{"compound": "orthorhombic PtPdSi", "space_group": "Amm2, No. 38", "method": "PET-MAD-S 1.6 (machine-learned potential)", "formation energy [eV atom⁻¹]": -0.70}
{"compound": "orthorhombic WSnSe4", "space_group": "Pmn21, No. 31", "method": "r2SCAN+rVV10", "remark": "doubtful: it includes the strain energy of another functional's geometry", "formation energy [eV atom⁻¹]": -0.33}
{"compound": "TaVMo", "space_group": "P3m1", "method": "MACE-MPA-0 (machine-learned potential)", "formation energy [eV atom⁻¹]": -0.05}
{"compound": "orthorhombic RuCoMnNi", "space_group": "Pmmm, No. 47", "method": "MACE-MPA-0 (machine-learned potential)", "formation energy [eV atom⁻¹]": 0.03}